Y2Pd5Si2 in P4/mmm
functional: vdW-DF3-opt1
formation energy per atom: -0.97 eV/atom

Na₂AlH₅ in P4/mmm, #123
functional: SCAN
me*: 0.44 m0

triuranium silicide (U₃Si) in I4/mcm, #140, (100) in-plane biaxial strain of +3.6%
functional: r²SCAN
electronic density of states near the Fermi level (within about 0.2 eV): 2.017 states/eV per atom
strain-induced change in total energy: 44.33 meV/atom
avg. in-plane stress (+ = tension): 9.797 GPa

VNi₅Cu₂ in I4/mmm, #139, (001) in-plane biaxial strain of +1.2%
functional: GGA-PBEsol
electronic density of states near the Fermi level (within about 0.2 eV): 0.676 states/eV per atom
strain-induced change in total energy: 1.913 meV/atom
avg. in-plane stress (+ = tension): 2.417 GPa

B1 magnesium sulfide
functional: MS1
formation energy per atom: -1.56 eV/atom
lab value: formation enthalpy -347 kJ/mol (298 K)

MnPb₂ in I4/mcm, #140, using the MnSn₂ cell parameters
functional: HSE
total magnetic moment per atom: 1.10 μB per atom

MnPd3Zn4 in P4/mmm, +1% biaxial strain in the (001) plane
functional: GGA-PBEsol
electronic density of states near the Fermi level (within about 0.2 eV): 0.396 states/eV per atom
spin polarization around the Fermi energy: -17.28 %
maximum local spin moment: 3.031 μ_B
strain-induced change in total energy: 0.735 meV/atom
avg. in-plane stress (+ = tension): 0.996 GPa

PuSi₃ in P4/mmm, #123
functional: SevenNet-0 (machine-learned potential)
Debye temperature from elastic wave velocities: 266.9 K

C₁₀H₁₀O₄Te₂ in P1̄, #2, at p = 1 GPa
functional: MACE-MPA-0+D3(BJ) (machine-learned potential)
average volume per atom: 11.2 Å3/atom

MgHgZnSe₃ in Imm2, #44, using the MgHgZnS₃ cell parameters
functional: DD-r²SCANH
theoretical lowest direct bandgap: 2.261 eV

Nb₁₁Mo in Immm, #71
functional: r²SCAN+SOC
electronic density of states near the Fermi level (within about 0.4 eV): 1.289 states/eV per atom

TaMnCoAl in F4̄3m, #216
functional: r²SCAN
formation energy per atom: -0.33 eV/atom